Calculated properties

At the r2SCAN + T-matrix and Boltzmann transport level, sulfur at the antimony position in AlSb (defects of charge +1 at 1 × 10²⁰ cm⁻³, no scattering by free electrons or holes) (remark: this method missed its lab check on dopants that give free carriers; the defect's scattering is probably a little low) shows a relative lowering of the 300 K lattice thermal conductivity of 51 % and an excess thermal resistivity at 300 K of 16 m K/kW.